DFT results

## Al at the Σ5 (310)[001] symmetric tilt grain boundary in fcc Ir, dopant on Ir site, 1.07 dopant atoms/nm²
r2SCAN + Landauer transport results
remark: this method missed its lab check on pure metals' clean boundaries; may not be converged
solute contribution to the specific grain boundary resistance: 0.045 fΩ m²
area-specific resistance: 0.835 fΩ m²
mean probability of electron backscattering at the interface: 63.0 %
Landauer–Büttiker conductance per unit area: 0.7554 ×10¹⁵ S/m²

## m-ZrO2, Cr in an interstitial position
r2SCAN with HSE06 band edges results
remark: a lower state may be missing; an unsure finite-size correction; such peaks were too low in GaN
emission maximum assuming radiative electron capture by a center of charge +3: 1.48 eV

## gas-phase reaction Ta(iPr)Cl4 → TaHCl4 + propene
ωB97M(2)//PBE0-D3(BJ) results
remark: not checked against measurements; the saddle lies below the separated products
one-step enthalpy of the transition state relative to the reactants at 298 K: 96.8 kJ mol⁻¹

## the reaction Si2H6* → 2 SiH3* on Si-terminated C54-TiSi2(111) precovered with 8.8 Si per nm², 1.36 nm² cell
optB88-vdW//rev-vdW-DF2 results
remark: not checked against measurements
ΔE_rxn (species adsorbed separately): -0.79 eV

## an O vacancy holding one H in amorphous In-Ga-Zn oxide (In:Ga:Zn = 3:2:1), charge -1, with H bonded to Ga at 1.57 Å, In at 2.15 Å, and 2.62 Å from the nearest O
r²SCAN results
remark: a learned potential made the glass; this method's wavenumbers just missed their lab check
highest hydrogen mode frequency, harmonic: 1864 cm-1
Bader charge on H: -0.42 e

## bare Ru(0001), reaction Hf(OtBu)4 → C16H35HfO4* + H* (by C-H scission; Hf(OtBu)4 = tetrakis(tert-butoxo)hafnium) at a full inhibitor layer of trimethoxy(propyl)silane (bound by Si(nPr)(OMe)3 → SiC6H15O3* + ½ H2; 1.9 per nm²), less one molecule per cell,, 1.57 nm² cell
r2SCAN+rVV10 results
Bader net atomic charge of the reacting Ru at the saddle point: 0.08 e
Bader net atomic charge of the reacting C at the saddle point: -0.17 e
Bader net atomic charge of the reacting H at the saddle point: -0.07 e

## gas-phase EI fragmentation GaH2I + e⁻ → [GaH2]⁺ + I + 2e⁻
B2GP-PLYP-D3(BJ)//ωB97X-D3(BJ) results
remark: not checked against measurements
0 K thermochemical limit for the reaction: 10.27 eV

## aqueous [Fe(C2H7NO)(H2O)5]³⁺ ion, octahedral, sextet, ligand bound by 1 alcohol O, protonated at amine N; ligand, in any protonation state: ethanolamine
ωB97M-V/SMD//B3LYP-D4 with 12 explicit outer waters results
total intrinsic atomic orbital (IAO) charge on the outer waters: 0.76 e

## a shorted capacitor of wurtzite AlN (0001) between Co(0001) electrodes, 8 cation planes thick, hcp Co strained to fit the film, abrupt single-domain model
RPBE on r2SCAN+rVV10 geometries results
remark: the same calculation in HSE06 missed its lab check; an electrode reconstructed
conduction-band offset from the electrode Fermi level (P away from the interface): 2.49 eV
electron barrier height for polarization directed toward the interface: 2.61 eV
hole barrier height for polarization directed away from the interface: 1.85 eV
hole injection barrier at the electrode to which the polarization points: 1.73 eV

## missing zinc atom with 2 added H near the interface of amorphous Al2O3 on amorphous InGaZn4O7, 2.4 Å into the a-InGaZn4O7 from interface 1
HSE06 results
remark: one site in one model; includes a wider rearrangement of the stack; not checked against measurements
energy released on binding 2 free H atoms at constant charge 0: 10.39 eV
binding energy of 2 H relative to free atoms (positive = bound), with the Fermi level at the valence band maximum of amorphous InGaZn4O7: 10.68 eV
E_b relative to 2 free H atoms (positive if bound), E_F at midgap of a-InGaZn4O7: 9.21 eV
total binding energy with respect to 2 isolated H atoms (positive = stable), Fermi level at the a-InGaZn4O7 conduction band edge: 6.74 eV

## the gas-phase dissociation Hf(NMe2)2 → Hf(NMe2) + NMe2
ωB97M-V//ωB97X-D3(BJ) results
remark: not checked against measurements
bond strength (BDE, 0 K): 3.89 eV

## amorphous SiO2 with 4.1 OH per nm², reaction O-H* + Ru(cymene)(chd) → O-Ru(chd)(cymene·H)* (Ru(cymene)(chd) = (1,3-cyclohexadiene)(p-cymene)ruthenium) at a full inhibitor layer of bis(dimethylamino)dimethylsilane (bound by SiMe2(NMe2)2 + H* → SiC4H12N* + C2H7N; 2.1 per nm²), 1.45 nm² cell, gas at 10 Pa
transition-state theory on ωB97M-V//r2SCAN+rVV10 results
remark: not checked against measurements; from a constrained structure, not a true saddle; one patch of a glass that a learned potential made; the slab has a lower form; with estimated vibrations
log10 of the first-order rate constant for reaction of the adsorbed species, in s⁻¹, at 250 °C: -9.1

## a free-standing (111) film of 5 cation layers cut from polar orthorhombic (Pca21) HfO2, polar axis c, 1×2 cell, with 1 × (F⁻ added on the positive face and O replaced by F on the negative face) per 90 Å² cell
r2SCAN+rVV10 results
remark: not checked against measurements; includes the effect of the field from its faces' net charge
excess stress per surface in the direction of the 7.11 Å cell edge (positive values tensile): 3.62 N/m
excess stress per surface transverse to the 7.11 Å cell edge (positive values tensile): 3.18 N/m
absolute off-diagonal in-plane component of the excess stress tensor per face, with one axis along the 7.11 Å cell edge: 0.04 N/m

## O–Ca pair (neutral atoms, isolated), spin treatment: unrestricted, state: lowest found
scalar-relativistic r2SCAN results
spin-squared expectation value ⟨S²⟩ at 0.8 Å: 0.19
spin-squared expectation value ⟨S²⟩ at 0.9 Å: 0.00
spin-squared expectation value ⟨S²⟩ at 1 Å: 0.00
spin-squared expectation value ⟨S²⟩ at 1.1 Å: 0.00
spin-squared expectation value ⟨S²⟩ at 1.2 Å: 0.00
spin-squared expectation value ⟨S²⟩ at 1.3 Å: 0.00

## amorphous InGaZnO4 quenched at 270 K/ps, O atom (bonded to 1 In, 1 Ga and 1 Zn at 1.84 to 2.09 Å), non-defective cell, melt-quench realization 1
r2SCAN with semicore states results
remark: such values missed their lab check; a learned potential made the glass
¹⁷O QCC (C_Q): -5.71 MHz

## Ge(100) (2×1) surface with two H per dimer, one on each dimer atom, reaction Ge-H* + BCl3 → Ge-BCl2* + HCl (ligand exchange on a hydrogen-ended surface), 1.28 nm² simulation cell
transition-state theory on r2SCAN+rVV10 results
remark: not checked against measurements
log10 of the rate in s⁻¹ per unoccupied site for gas-phase reactant at 1 Torr crossing the barrier at 100 °C: -12.4
log10 of the rate in s⁻¹ per unoccupied site for gas-phase reactant at 1 Torr crossing the barrier at 200 °C: -9.3
log10 of the rate in s⁻¹ per unoccupied site for gas-phase reactant at 1 Torr crossing the barrier at 300 °C: -7.3
log10 of the rate in s⁻¹ per unoccupied site for gas-phase reactant at 1 Torr crossing the barrier at 400 °C: -5.8
log10 k_ads→TS (k in s⁻¹) at 100 °C: -4.4
log10 k_ads→TS (k in s⁻¹) at 200 °C: -0.7

## H2(ads) + Cl(ads) → HCl(ads) + H(ads) on Si-terminated tetragonal WSi2(112)
harmonic transition-state theory on RPBE//rev-vdW-DF2 results
base-10 logarithm of the per-site forward rate constant in s⁻¹ at 200 °C and unit coverages: -4.0
base-10 logarithm of the per-site forward rate constant in s⁻¹ at 300 °C and unit coverages: -1.7
base-10 logarithm of the per-site forward rate constant in s⁻¹ at 400 °C and unit coverages: -0.1
log10(k_rev/s⁻¹) at 300 °C, per site at unit coverages: 7.4

## t-Hf0.5Zr0.5O2 (101) slab in vacuum (P42/nmc, 5 cation layers), cations ordered in alternating Hf and Zr planes, 6 H2O added to each face of the 45 Å² surface cell, Miller indices for a 3.6 × 3.6 × 5.2 Å cell
r2SCAN+rVV10 results
remark: not checked against measurements; some molecules are loosely bound and turn easily; sensitive to the arrangement of H; the k-mesh can miss a band edge
χ (from bulk CBM, face with higher E_vac): 0.94 eV
electron affinity from the bulk CBM at the surface with the lower vacuum level: 0.88 eV

## B–Rb pair (neutral atoms, isolated), for the lowest state found, signed by the polarity of the rubidium end
scalar-relativistic r2SCAN results
net electric dipole at a pair distance of 0.9 Å: 3.95 D
net electric dipole at a pair distance of 1 Å: 4.67 D
net electric dipole at a pair distance of 1.1 Å: 5.37 D
net electric dipole at a pair distance of 1.2 Å: 5.98 D
net electric dipole at a pair distance of 1.3 Å: 6.48 D
net electric dipole at a pair distance of 1.4 Å: 6.80 D

## gaseous SiFClBr, name: bromochlorofluorosilyl radical
CCSD(T)//ωB97X-D3(BJ) results
adiabatic IE: 7.99 eV

## orthorhombic GeSe, substitutional Ni impurity at the Ge site
r2SCAN+rVV10 with HSE06 band edges results
remark: such peaks were too low in GaN; this method missed its lab check on levels
emission maximum assuming radiative electron capture by a center of charge 0: 0.48 eV

## N on O's site in amorphous Ga-Zn oxide (Ga:Zn = 2:1), at an O site originally bonded to Ga at 1.85 Å, Ga at 2.03 Å, Zn at 2.12 Å, Zn at 2.15 Å
HISS results
remark: a learned potential made the glass; not checked against measurements, and a related check on crystals missed; a single hole may be bound too weakly; one site in one model; includes a lasting rearrangement of the glass
E_c − ε(+1/0): 1.62 eV
ε(+1/0) − E_v: 2.18 eV

## dissociation of adsorbed MoF into adsorbed Mo and F on Mo(110) with 8.9 preadsorbed C atoms per nm², periodic surface cell of 1.12 square nanometres
rev-vdW-DF2 results
remark: this method missed its lab check on clean surfaces' barriers; the surface itself rearranges; the layer rearranges into a lower form than its reference; the layer has a lower arrangement that the search missed; the barrier may be too high, as the path starts above the reactants' lowest state; the layer rearranges into a higher form than its reference, and a lower one may exist; may include a further rebuilding of the surface; the barrier may be too low, as DFT didn't follow the whole path
E_a of the reverse step, with the products adsorbed apart as the reference: 1.23 eV

## interstitial Li atom in hydrogenated amorphous silicon containing 10 at.% hydrogen, charge q = +1, E_F − E_VBM = E_g/2, mean of the per-cell minimum-energy sites
PBEsol on r2SCAN geometries results
remark: not checked against measurements; a learned potential made the glass; the glass settled further in some cells
E_sol (ref. bulk Li): -0.76 eV
solution energy relative to a free Li atom: -2.44 eV

## bare TiN(100), reaction [C4H9O3P]H* + RuCp2 → [C4H9O3P]Ru(C5H5)* + CpH (RuCp2 = bis(cyclopentadienyl)ruthenium) at a full inhibitor layer of butylphosphonic acid (bound by BuPO3H2 → PC4H10O3* + ½ H2; 5.6 per nm²), 1.78 nm² cell, gas at 10 Pa
transition-state theory on optB88-vdW//r2SCAN+rVV10 results
remark: not checked against measurements; from a constrained structure, not a true saddle; with estimated vibrations
log10 of the probability of reaction per gas-surface collision at 250 °C: -85.4

## non-crystalline In–Ga–Zn oxide with [In]:[Ga]:[Zn] = 3:1:2, In atom (bonded to 5 O at 2.09 to 2.19 Å), non-defective cell, melt-quench realization 7
r²SCAN results
remark: such values missed their lab check, which had only other elements; a learned potential made the glass
¹¹⁵In quadrupolar coupling constant C_Q: -172 MHz
quadrupolar asymmetry parameter η_Q: 0.87

## C at an interstitial site of the Σ5 (210)[001] symmetrical tilt boundary in CsCl-structured NiAl, one impurity atom per 0.73 nm²
r²SCAN results
remark: not checked against measurements
segregation energy of the most favorable segregation site, with respect to an interstitial site in bulk NiAl (negative for binding): -1.97 eV

## an O vacancy in amorphous In-Ga-Zn oxide (In:Ga:Zn = 4:1:1), mean over samples, Fermi level at the conduction band minimum, against ½O2
HISS results
remark: a learned potential made the glass; not checked against measurements
lowest defect formation energy over all sites, charge state +2: 2.32 eV
lowest defect formation energy over all sites, charge state 0: 2.81 eV

## step c-[CH(SiH)CHCHCHCH](ad) → c-[CH(Si)CHCHCHCH](ad) + H(ad) on the Si-terminated (112) facet of tetragonal-phase MoSi2
optB88-vdW//rev-vdW-DF2 results
remark: not checked against measurements; the surface itself rearranges
ΔE_rxn (species adsorbed separately): -0.04 eV

## gas-phase reaction HfCp2Me2 → HfCpMe2 + Cp
a collision-limit estimate on ωB97M-V//PBE0-D3(BJ) results
remark: not checked against measurements
upper-bound log10 k(p→∞) at 200 °C, with k in s⁻¹: -26.5
upper-bound log10 k(p→∞) at 300 °C, with k in s⁻¹: -18.1
upper-bound log10 k(p→∞) at 400 °C, with k in s⁻¹: -12.3

## NiSi (Pnma), substitutional Cu impurity at the Si site
r2SCAN + defect scattering theory results
remark: not checked against measurements
average residual resistivity per at.% over crystal directions, dilute limit: 6.19 μΩ cm per at.%
a-axis residual resistivity per atomic percent in the dilute limit: 4.69 μΩ cm per at.%
specific residual resistivity along the b axis (dilute limit): 6.38 μΩ cm per at.%
c-axis residual resistivity per atomic percent in the dilute limit: 7.51 μΩ cm per at.%

## gaseous HfF3(NMe2), name: (dimethylamido)trifluorohafnium
ωB97M-V//ωB97X-D3(BJ) results
N 2p weight in the hole orbital created by vertical ionization: 66 %
H 1s weight in the hole orbital created by vertical ionization: 18 %
Hf 5d weight in the hole orbital created by vertical ionization: 8 %
C 2p weight in the hole orbital created by vertical ionization: 4 %
r_rms (ionized orbital, vertical ionization): 1.5 Å